Simulation summary

According to r2SCAN+rVV10, HfTaSe3Te (Pm) has a lattice constant a of 6.341 Å, a lattice constant b of 3.653 Å, a lattice constant c of 12.80 Å, a density of 8.110 g/cm³, a mean distance to the nearest neighbour of 2.647 Å and a β of the conventional cell of 90.11 °. At the DFT (r2SCAN) level, Zr2InN (P63/mmc) (+6.75% shear strain between [0001] and [1-100]) shows a mean distance to the nearest neighbour of 2.441 Å, a shortest distance from N to its first shell of neighbours of 2.238 Å and a longest distance from N to its first shell of neighbours of 2.308 Å. At the DFT (r2SCAN) level, tetragonal CaMgSn2P4 (I-4) shows an electron effective mass of 0.20 electron masses. According to hybrid DFT (HSE06), Be2SnPbAs4 (I-4) (at 3 GPa) has a volume of 21.6 Å³ per atom. At the hybrid DFT (HSE06) level, orthorhombic Ge3SeTe2 (Pmmn) (+1% (100) biaxial strain) shows a calculated smallest direct gap of 0.813 eV, an energy relative to the unstrained cell of 0.743 meV/atom and a mean in-plane stress, positive in tension of 0.603 GPa. According to DFT (PBEsol), Mn2Fe3Pt2Ni (Pmm2) (remark: not the ground state) has a volume of 12.5 Å³ per atom. According to DFT (PBEsol), tetragonal AgCdSeF (P4/nmm) has a volume of 17.2 Å³ per atom. At the B3PW91 level, rhombohedral CrVF6 (R-3) shows a largest spin moment on one atom of 2.860 μB. According to hybrid DFT (HSE06), cubic Pb2FeSbO6 (Fm-3m) (remark: not the ground state) has a calculated band gap of 2.72 eV. At the DFT (PBEsol) level, monoclinic KGaSiS4 (C2) shows an electron effective mass of 0.78 electron masses. At the PET-OMAD-S (machine-learned potential) level, trigonal NbMo5N3 (P3m1) shows a formation energy of -0.53 eV per atom. At the MACE-MPA-0 (machine-learned potential) level, hexagonal PdPtGe (P6_3mc) (-2.4% (0001) biaxial strain) shows an energy relative to the unstrained cell of 9.986 meV/atom and a mean in-plane stress, positive in tension of -4.054 GPa. At the SevenNet-0 (machine-learned potential) level, tetragonal YIrAl6 (P4/mmm) shows a formation energy of -0.51 eV per atom. According to BEEF-vdW, VMo8 (I4/mmm) (+0.8% biaxial strain in the (001) plane) has a density of states within about 0.2 eV of the Fermi level of 0.584 states/eV per atom, an energy relative to the unstrained cell of 2.901 meV/atom and a mean in-plane stress, positive in tension of 3.755 GPa. According to DFT (r2SCAN), rhombohedral LiIrGe2O6 (R3) has an elastic constant C33 of 274.0 GPa, an elastic constant C44 of 83.44 GPa, a Poisson's ratio (Hill average) of 0.295, a longitudinal speed of sound in a polycrystal of 6.288 km/s, a transverse speed of sound in a polycrystal of 3.392 km/s and an elastic Debye temperature of 530.3 K. According to DFT (PBEsol), tetragonal B4P3Bi (I-42m) (remark: without LO-TO splitting) has a highest zone-center phonon of 779 cm⁻¹.